First-principles data

RPBE//r2SCAN+rVV10 predicts that the reaction O-H* + SiH3(NiPr2) → O-SiH3* + HNiPr2 (first ligand exchange) on hydroxylated rutile SnO2(110) with 4.7 terminal and 4.7 bridging OH groups per nm² (1.29 nm² cell) (remark: r2SCAN+rVV10 missed its lab check on barriers; a higher saddle may lie on the way; a lower path may exist; other bonds change too; sensitive to the slab's thickness; the by-product is still bonded) has a reverse barrier (largest rise from a minimum to a saddle) of -0.02 eV.

PBEsol gives perovskite SrTiO3 with 1 Ca for Sr and 1 Zr for Ti in 8 formula units (one quasi-random cell, stress-free, space group P1) (remark: not checked against measurements) a minimum Γ-point optical phonon wavenumber (40-atom cell, without LO/TO splitting) of 50 cm^-1 and a max. optical phonon freq. at Γ (40-atom cell, no NAC) of 819 cm^-1.

r2SCAN gives an O atom (bonded to 1 Ga and 3 Zn; to 2 Ga and 1 Zn without the defect; 3.22 Å from the defect) at interstitial H (charge -1; as a hydroxyl; nearest metals Zn at 2.4 Å, Ga at 2.5 Å, Ga at 2.6 Å, Zn at 2.7 Å and Ga at 3.0 Å) in amorphous gallium-zinc oxide (1:1 Ga:Zn) (remark: not checked against measurements; a learned potential made the glass; metals trap two of the electrons; includes a lasting rearrangement of the glass; without the cell's charged background, about 0.2 eV higher per unit of positive charge; with the core hole its sign may differ) an initial-state ΔBE(O 1s) vs. the O mean in the defect-free film of -0.05 eV and an initial-state O 1s core-level binding energy shift relative to the same atom in the defect-free structure of -0.14 eV.

rev-vdW-DF2//r2SCAN+rVV10 gives a neutral Se atom on Ge's site in clean Ge(111)-(2×2) with adatoms (1.66 nm² cell) (remark: r2SCAN+rVV10 missed its lab check; the dopant has lost some of that site's bonds) a ΔE_seg from atomic layer 6 (top layer = 1) to a substitutional adatom site, negative if favourable of -1.61 eV and an E(layer 2) − E(layer 6) of -1.37 eV.

HSE06 on r2SCAN+rVV10 geometries predicts that wurtzite GaN doped with Mg on 18.8% of cation sites and charge-compensated by vacancies on 6.25% of the N sites (stress-free, one quasi-random Ga39Mg9N45 cell, uniform polarization reversal through the layered hexagonal structure) (remark: not checked against measurements; a structure wasn't relaxed in its final electronic state; a structure has almost no gap, so the k-mesh may be too coarse) has a switching barrier E_b of 341.0 meV per formula unit.

HSE06 predicts that an N vacancy with added H and F near the interface of Si3N4 on the polar faces of GaN (1.4 Å into the GaN from interface 1, the Ga face, (0001), of GaN against Si3N4) (remark: one site in one model) has a net spin moment, q = +1 of 0.00 Bohr magnetons.

HSE06 on r2SCAN+rVV10 geometries predicts that (Sr, Sn)-codoped w-GaN with Sr on 12.5% and Sn on 12.5% of cation sites (stress-free, one quasi-random Ga36Sr6Sn6N48 cell) (remark: this method missed its lab check) has a calculated VBM–CBM gap (counting any defect levels) of 1.3 eV.

HSE06 predicts that Ge on Si's site next to interstitial Cl in diamond cubic Si in Fd-3m (net spin 0 μB at charge +1 and 1 μB at charge 0) (remark: the pair isn't bound at some charges; depends on the cell's size; from an extrapolated curve; such barriers missed their lab check, and real ones can be far lower) has an electron capture barrier E_b (classical, CCD, initial charge state q = +1) of 0.03 eV.